Computed values

[HSE] CsPb2Cl5(100) slab (Immm), 10.8 Å thin film: surface energy = 0.17 J/m²
[BEEF-vdW] Y5PtTe4(110) slab (I4/mmm), 6.0 Å thin film (remark: doubtful: it includes the strain energy of another functional's geometry): surface energy = 0.46 J/m²
[SOGGA] RhPtCu2 (R3m), (11-20) surface, 6.6 Å film (remark: doubtful: it includes the strain energy of another functional's geometry): surface energy = 2.38 J/m²
[r²SCAN+SOC] Ba2Ag (P-3m1), (10-10) surface, 4.1 Å film: surface energy = 0.47 J/m²
[PET-OMat-S (machine-learned potential)] Y3N2(11-20) slab (R-3m), 3.5 Å thin film: surface energy = 0.62 J/m²
[GGA-PBEsol] SmCoSb2(100) slab (P4/nmm), 4.3 Å thin film: surface energy = 0.87 J/m²
[r²SCAN] Y4SiGeS2(100) slab (I-4m2), 8.5 Å thin film: surface energy = 0.81 J/m²
[GGA-PBEsol] Ti6RhCu (I4/mmm), (100) surface, 10.6 Å film: surface energy = 2.07 J/m²
[HISS] NiSiSe(100) slab (Pca21), 8.5 Å thin film (remark: doubtful: it includes the strain energy of another functional's geometry): surface energy = 0.77 J/m²
[TM] AgTeF6 (Fm-3m), (110) surface, 9.1 Å film (remark: doubtful: it includes the strain energy of another functional's geometry): surface energy = 0.25 J/m²
[vdW-DF-C09] Cu2NiAsS4(100) slab (I-42m), 10.4 Å thin film (remark: doubtful: it includes the strain energy of another functional's geometry): surface energy = 0.79 J/m²
[r²SCAN] Hf3Pt2NiAl3(10-10) slab (P-62m), 12.2 Å thin film: surface energy = 2.22 J/m²
[HSE] SrMgAu (Pnma), (001) surface, 17.8 Å film (remark: doubtful: it includes the strain energy of another functional's geometry): surface energy = 0.65 J/m²
[r²SCAN] AuSn4Sb(001) slab (C2/c), 8.8 Å thin film (remark: doubtful: it includes the strain energy of another functional's geometry): surface energy = 0.41 J/m²
[MACE-MPA-0 (machine-learned potential)] HfNbMn2 (P4/mmm), (110) surface, 8.7 Å film: surface energy = 1.97 J/m²
[GGA-PBEsol] CdZn2Se3 (Cc), (010) surface, 12.3 Å film: surface energy = 0.38 J/m²
[DFT-LDA] HfZrAsP(11-20) slab (R3m), 3.7 Å thin film (remark: doubtful: it includes the strain energy of another functional's geometry): surface energy = 1.81 J/m²
[MACE-MPA-0 (machine-learned potential)] Na2ThAs2(10-11) slab (P-3m1), 6.9 Å thin film: surface energy = 1.07 J/m²
[GGA-PBEsol] Ti2VFe(110) slab (P4/mmm), 4.1 Å thin film: surface energy = 2.21 J/m²
[vdW-DF-C09] Co2PtNi8(001) slab (C2/m), 5.4 Å thin film (remark: doubtful: it includes the strain energy of another functional's geometry): surface energy = 3.54 J/m²
[r²SCAN] ZnPbF6(10-10) slab (R-3), 7.6 Å thin film (remark: doubtful: it includes the strain energy of another functional's geometry): surface energy = 0.70 J/m²
[PET-MAD-S 1.6 (machine-learned potential)] PdSe (R3m), (11-20) surface, 10.6 Å film: surface energy = 0.36 J/m²
[GGA-PBEsol] Ti2GaSi3(010) slab (Amm2), 5.3 Å thin film: surface energy = 2.32 J/m²
[HISS] RuRh2 (I4/mmm), (001) surface, 22.7 Å film (remark: doubtful: it includes the strain energy of another functional's geometry): surface energy = 2.65 J/m²